Calculated properties

r2SCAN run on Si4GeC3 (No. 215) finished: SiGe–SiC mixing energy (F-43m endmembers as reference) = 426.5 meV per atom